DFT results

compound  space group  method  remark  enthalpy of formation [eV/atom]
Al2PtSr  R-3m  HSE06 hybrid DFT  doubtful: it includes the strain energy of another functional's geometry  -0.81
AlRuZr  P-62m  r2SCAN meta-GGA  -  -0.67
BaCsFTe  P4/nmm  r2SCAN meta-GGA  -  -2.38
Ba2I2MgS2  I4/mmm  HSE06 hybrid DFT  -  -2.03
Cr5Fe3  Cmmm  SevenNet-l3i5 (machine-learned potential)  -  -0.04
Ag5BiTe6  C2/m  HSE06 hybrid DFT  doubtful: it includes the strain energy of another functional's geometry  -0.05
Au4Pt  I4/m  r2SCAN meta-GGA  -  0.02
Nb2Ta2Ti  C2/m  DFT-LDA  doubtful: it includes the strain energy of another functional's geometry  0.04